Computed values

otherwise H-terminated Si(001)-(2×1), reaction SiCl4(g) → SiCl3* + Cl* (dissociative adsorption) at neighbouring atoms of two dimers in one row (bare Ge and bare Ge), 2.36 nm² cell | transition-state theory on r2SCAN+rVV10 (remark: this method missed its lab check on barriers; a barrierless path may exist) | log10(rate/s⁻¹) per free site from the gas at 1 Torr, 400 °C: 0.8 | log10(rate/s⁻¹) per free site from the gas at 1 Torr, 600 °C: 1.1 | log10(rate/s⁻¹) per free site from the gas at 1 Torr, 800 °C: 1.3 | log10(rate/s⁻¹) per free site from the gas at 1 Torr, 1000 °C: 1.5 | log10(k/s⁻¹) from the adsorbed state at 400 °C: 9.3 | log10(k/s⁻¹) from the adsorbed state at 600 °C: 10.0
otherwise hydrogen-terminated Si(110) surface, reaction SiF4(g) → SiF3* + F* (dissociative adsorption) at two bonded surface atoms (bare Si and bare Si), 1.25 nm² cell | transition-state theory on rev-vdW-DF2//r2SCAN+rVV10 (remark: r2SCAN+rVV10 missed its lab check on barriers) | log10(r/s⁻¹) per free site from the gas at 1 Torr and 400 °C: -0.3 | log10(r/s⁻¹) per free site from the gas at 1 Torr and 600 °C: 0.3 | log10(r/s⁻¹) per free site from the gas at 1 Torr and 800 °C: 0.7 | log10(r/s⁻¹) per free site from the gas at 1 Torr and 1000 °C: 1.0 | log10(k/s⁻¹) from the adsorbed state at 400 °C: 8.2
non-crystalline SiO₂ with 4.1 surface OH per nm², reaction O-SiH3* + H2O → O-SiH2(OH)* + H2 (co-reactant's ligand exchange; following O-H* + SiH3(NiPr2) → O-SiH3* + HNiPr2; the grafted Si is bonded to one O of the surface), 1.45 nm² cell | transition-state theory on RPBE//r2SCAN+rVV10 (remark: r2SCAN+rVV10 missed its lab check on barriers; one patch of a glass that a learned potential made) | log10(rate/s⁻¹) per free site from the gas at 1 Torr, 100 °C: -14.7 | log10(rate/s⁻¹) per free site from the gas at 1 Torr, 200 °C: -11.7 | log10(rate/s⁻¹) per free site from the gas at 1 Torr, 300 °C: -9.8 | log10(rate/s⁻¹) per free site from the gas at 1 Torr, 400 °C: -8.4 | log10(k/s⁻¹) from the adsorbed state at 100 °C: -8.0 | log10(k/s⁻¹) from the adsorbed state at 200 °C: -4.2
otherwise hydrogen-covered Si₀.₇₅Ge₀.₂₅(001)-(2×1) surface, epitaxially strained to the Si lattice parameter (−1.0%), reaction Si2H6(g) → SiH3* + SiH3* (dissociative adsorption) at the two atoms of one dimer (bare Ge and bare Ge), 2.36 nm² cell | transition-state theory on rev-vdW-DF2//r2SCAN+rVV10 (remark: r2SCAN+rVV10 missed its lab check on barriers; one random arrangement of the alloy) | log10(rate/s⁻¹) per free site from the gas at 1 Torr, 400 °C: 1.0 | log10(rate/s⁻¹) per free site from the gas at 1 Torr, 600 °C: 1.2 | log10(rate/s⁻¹) per free site from the gas at 1 Torr, 800 °C: 1.3 | log10(rate/s⁻¹) per free site from the gas at 1 Torr, 1000 °C: 1.5 | log10(k/s⁻¹) from the adsorbed state at 400 °C: 8.8 | log10(k/s⁻¹) from the adsorbed state at 600 °C: 9.4
hydrogen-passivated germanium (111) surface, reaction SnH4(g) + H* → SnH3* + H2(g) (exchange with a surface group; the two bonds swap partners) at a surface Ge atom, 1.25 nm² cell | transition-state theory on HSE06-D3(BJ)//r2SCAN+rVV10 (remark: not checked against measurements) | log10(rate/s⁻¹) per free site from the gas at 1 Torr, 300 °C: -9.4 | log10(rate/s⁻¹) per free site from the gas at 1 Torr, 400 °C: -7.5 | log10(rate/s⁻¹) per free site from the gas at 1 Torr, 500 °C: -6.0 | log10(k/s⁻¹) from the adsorbed state at 300 °C: -2.1 | log10(k/s⁻¹) from the adsorbed state at 400 °C: 0.0 | log10(k/s⁻¹) from the adsorbed state at 500 °C: 1.6
amorphous Si3N4 with 4.3 F and 4.3 NH per nm², etch step (*N)2SiF2 + CHF3(g) → (*N)SiF3 + *N(CHF2) (CHF3 breaking the Si-N back bond; once the site has reacted with 1 HF), at the Si that starts bonded to F at 1.58, F at 1.58, N at 1.72 and N at 1.74 Å, whose 1.72 Å bond breaks, 1.16 nm² cell | transition-state theory on HSE06-D3(BJ)//r2SCAN+rVV10 (remark: r2SCAN+rVV10 missed its lab check on barriers; its edge-sharing tetrahedra may be unusually reactive; one patch of a glass that a learned potential made; one site of one small amorphous model; the surface is metastable, as it has a lower form) | log10(r/s⁻¹) for barrier crossing per vacant site from the gas at 1 Torr and 25 °C: -48.2 | log10(r/s⁻¹) for barrier crossing per vacant site from the gas at 1 Torr and 250 °C: -26.6 | log10(r/s⁻¹) for barrier crossing per vacant site from the gas at 1 Torr and 600 °C: -15.0 | log10(k/s⁻¹) for barrier crossing from the adsorbed state at 25 °C: -43.4 | log10(k/s⁻¹) for barrier crossing from the adsorbed state at 250 °C: -19.8 | log10(k/s⁻¹) for barrier crossing from the adsorbed state at 600 °C: -7.2
fluorine-terminated m-HfO₂(-111) with a F surface density of 18.3 nm⁻², ligand transfer F* + SiHCl(CH3)2 → Cl* + SiHF(CH3)2, which hands Cl to a top Hf atom (originally bonded to 5 F and 3 O), 1.31 nm² cell | transition-state theory on ωB97M-V//r2SCAN+rVV10 (remark: r2SCAN+rVV10 missed its lab check on barriers; a lower path may exist; the starting site has a lower form; the surface is metastable, as it has a lower form) | log10(rate/s⁻¹) per free site, from the gas at 1 Torr and 150 °C: -12.0 | log10(rate/s⁻¹) per free site, from the gas at 1 Torr and 250 °C: -9.6 | log10(rate/s⁻¹) per free site, from the gas at 1 Torr and 350 °C: -8.0 | log10(k/s⁻¹) from the adsorbed state at 150 °C: -6.7 | log10(k/s⁻¹) from the adsorbed state at 250 °C: -3.0 | log10(k/s⁻¹) from the adsorbed state at 350 °C: -0.4